formula; system; theory; N↑ − N↓ summed over all Co atoms [electrons]; N↑ − N↓ summed over all O atoms [electrons]; N↑ − N↓ summed over all Ti atoms [electrons]
rutile TiO₂; Co replacing Ti (CoTi), charge -2, spin 3/2, about D2h symmetry; PBEsol on HSE06 geometries; 2.50; 0.37; 0.14